crystal; symmetry; case; method; remark; result
two-atom system of uncharged O and Rh in free space; -; lowest electronic state found, classical scattering, repulsive part of the potential, vs. center-of-mass energy; scalar-relativistic r2SCAN; not checked against measurements; "momentum-transfer cross section (at 100 eV) 2.52 Å²; momentum-transfer cross section (at 300 eV) 1.56 Å²; momentum-transfer cross section (at 1000 eV) 0.816 Å²; momentum-transfer cross section (at 3000 eV) 0.373 Å²"
hydroxyl-terminated wurtzite ZnO(0001) with bridging OH at a surface density of 5.6 nm⁻²; -; "surface O atom (bonded to Zn, and to W of the adsorbate; 0.5 Å above the adsorbate-free surface's top heavy atom) beside the adsorbed product of the step O-H* + WF6 → O-WF5* + HF, areal coverage of 0.92 per square nanometer"; r2SCAN on r2SCAN+rVV10 geometries; "the slab has an unscreened polarization field; the product may have lower forms"; Bader charge of O (ground state) -1.03 e
OH/H-terminated Si(100)-(2×1), one of each per dimer, with all OH groups on the same side of the dimer row; -; "reaction O-H* + O-Hf(NEtMe)3* → (O)2Hf(NEtMe)2* + HNEtMe (later ligand exchange; following O-H* + Hf(NEtMe)4 → O-Hf(NEtMe)3* + HNEtMe; the grafted Hf is bonded to one O of the surface), A = 1.18 nm² per surface cell"; ωB97M-V//r2SCAN+rVV10; not checked against measurements; reaction energy (to the separated products, at the best site found) -0.12 eV
Mg4Ir7As6; Im-3m; r2SCAN structure; r2SCAN + Boltzmann transport with a constant mean free path; this method missed its lab check; "apparent carrier density from the size of the mean Hall coefficient at 295 K 1.15 ×10²² cm⁻³; Hall mobility at 295 K per nm of mean free path 2.08 cm²/(V s)"
LaNiGa2; Cmmm; r2SCAN structure, axes a < c < b; LAK + Boltzmann transport with a constant mean free path; "the same calculation in r2SCAN missed its lab check; so anisotropic that a polycrystal's value can lie far from the mean"; "apparent carrier density from the size of the mean Hall coefficient at 295 K 6.96 ×10²² cm⁻³; Hall mobility at 295 K per nm of mean free path 0.640 cm²/(V s)"
beta-Ga₂O₃; -; substitutional K impurity at the Ga site, 4i Wyckoff site, 6 O neighbours, mean distance 2.00 Å; HSE06; a lower state may be missing; emission width at 300 K (electron capture at charge -1) 0.69 eV
*Ru(C₂H₅) → *Ru(CH₃CH) + *H over Ru(0001); -; -; optB88-vdW//rev-vdW-DF2; this method puts whole depositions too far uphill; reaction energy (each species adsorbed separately) -0.13 eV
(111) surface of germanium covered by hydrogen atoms; -; band of the rock of AsH2 bonded to Ge (one mode per cell) at the reacting site after the step AsH3(g) + H* → AsH2* + H2(g) (at a surface Ge atom), in-plane cell area of 1.2 nm²; r2SCAN+rVV10; "not checked against measurements; this method's intensities are noisy on Si and Ge, and weak ones by twofold or more; the product may have lower forms"; infrared intensity (per cell, field normal to the surface) 0.0 km/mol